{"compound": "NiPtSi2", "space_group": "Pm", "method": "r2SCAN+rVV10", "density of electronic states g(E) within roughly 0.4 eV on either side of the Fermi level [states/eV per atom]": 0.257}
{"compound": "ordered W0.5Mo0.5Si2", "space_group": "P21/m", "method": "DFT (PBE)", "length of lattice vector a [angstrom]": 4.547, "unit cell dimension b [angstrom]": 4.561, "lattice parameter c [angstrom]": 7.889, "ρ [g/cc]": 7.960, "mean nearest-neighbour distance [angstrom]": 2.605, "cell angle beta (conventional cell) [°]": 90.17}
{"compound": "As3GaIn2", "space_group": "P3m1", "system": "V_In[0] (site 2 of 2), 24-atom cell, from the pure elements", "method": "RPBE", "remark": "doubtful: it includes the strain energy of another functional's geometry", "E_f [eV]": 2.62}
{"compound": "TiP-type AsZr", "space_group": "P63/mmc", "system": "V_Zr[0], 32-atom cell", "method": "DFT (PBE)", "density of electronic states g(E) within roughly 0.4 eV on either side of the Fermi level [states/eV per atom]": 0.410}
{"compound": "Au3Li", "system": "film with its surfaces parallel to the (111) planes, about 9 Å thick, with Pd for the outermost Au", "method": "DFT (PBEsol)", "density of electronic states g(E) within roughly 0.2 eV on either side of the Fermi level [states/eV per atom]": 0.372}
{"compound": "GeSiW", "space_group": "I4mm", "system": "(110) face, 13.9 Å film", "method": "optB86b-vdW", "remark": "doubtful: it includes the strain energy of another functional's geometry", "E_surf [J m-2]": 2.29}
{"compound": "C3Ta2Zr", "space_group": "Immm", "method": "DFT-LDA", "density of electronic states g(E) within roughly 0.2 eV on either side of the Fermi level [states/eV per atom]": 0.294}
{"compound": "ordered Mg0.875Zn0.125S0.75Se0.125Te0.125", "space_group": "Cm", "method": "DFT (PBE)", "E_f [eV per atom]": -1.25}